Crystal; Space group; Method; Result
Rb₂TlMgF₅; Immm, no. 71; r²SCAN; "closest Mg–F contact distance 2.00 angstrom; closest Rb–F contact distance 2.76 angstrom; closest Tl–F contact distance 2.99 angstrom"
celsian-type BaAl₂Ge₂O₈; -; r²SCAN; valence-band separation E_v1 − E_v2 0.00 eV